optB86b-vdW predicts that NbHSe2 [P63/mmc] has a formation energy from the elements of -0.79 eV per atom.
r2SCAN+rVV10 predicts that BeBrI [#25] has a formation energy from the elements of -0.84 eV per atom.
PBEsol predicts that BeGaZr [#187] has a formation energy from the elements of -0.52 eV per atom.
r2SCAN+rVV10 predicts that As12P2Sr3 [#14] has a formation energy from the elements of -0.50 eV per atom.
r²SCAN gives B2LuNaPd6 [#225] a formation energy from the elements of -0.46 eV per atom.
r2SCAN+rVV10 gives O2Sn [#12] a formation energy from the elements of -1.88 eV per atom. Measurements on O2Sn (rutile, P42/mnm) find a formation enthalpy of -138.8 kcal/mol.
r²SCAN predicts that Cr2GaKO8 [#12] has a formation energy from the elements of -1.97 eV per atom.
r²SCAN gives BaMo2P2 [#71] a formation energy from the elements of -0.79 eV per atom.
r2SCAN+D4 gives Cl3INV [#2] a formation energy from the elements of -0.84 eV per atom.
r²SCAN predicts that RbB3O5 [P212121] has a formation energy from the elements of -2.58 eV per atom.
r²SCAN predicts that Ge2NbZr2 [#127] has a formation energy from the elements of -0.84 eV per atom.
r²SCAN gives CRe2SiTb [#63] a formation energy from the elements of -0.55 eV per atom.
r²SCAN predicts that H5LaNi2 [#35] has a formation energy from the elements of -0.42 eV per atom.
r²SCAN gives As2CaOs2 [#139] a formation energy from the elements of -0.37 eV per atom.
r²SCAN gives hexagonal H3LaO3 [#176] a formation energy from the elements of -2.09 eV per atom. In experiments on H3LaO3 (P63/m), the formation enthalpy is -2.0958 eV/atom.
r2SCAN+rVV10 gives AuCuNa4Sb2 [#12] a formation energy from the elements of -0.44 eV per atom.
HSE06 predicts that BN [#160] has a formation energy from the elements of -1.33 eV per atom. In the lab, BN (phase not stated) shows a formation enthalpy of -254.4 kJ/mol (298 K).
r²SCAN gives AsGaOSr [#160] a formation energy from the elements of -1.79 eV per atom.
r2SCAN+rVV10 gives In2Se4Zn [#160] a formation energy from the elements of -0.67 eV per atom.
r²SCAN predicts that F2O3ScTa [#14] (spin polarisation off) has a formation energy from the elements of -3.61 eV per atom.
r²SCAN predicts that SrZn2 [#74] has a formation energy from the elements of -0.25 eV per atom.
r2SCAN+rVV10 predicts that KPb3SbTe5 [C2/m] has a formation energy from the elements of -0.52 eV per atom.
r²SCAN predicts that HfRh2Zn [#225] has a formation energy from the elements of -0.90 eV per atom.
r2SCAN+rVV10 predicts that PSn [#10] has a formation energy from the elements of -0.05 eV per atom.